Computed values

1. ZnTe with As impurities at 10^16.75 cm⁻³, grown at 500 °C under conditions corresponding to 0.1 on a scale from anion-poor (0) to anion-rich (1): VASP (PBEsol with hybrid band edges) log10 of the holes per cm³ 16.72, acceptor level 0.0495 eV, log10 of the compensating charge per cm³ 13.23, supersaturation -0.474 eV
2. WSe2 with Nb impurities at 10^20.6 cm⁻³, grown at 1025 °C under conditions corresponding to 0.75 on a scale from anion-poor (0) to anion-rich (1): VASP (PBEsol with hybrid band edges) log10 of the holes per cm³ 20.60, log10 of the solubility per cm³ 20.79, supersaturation -0.115 eV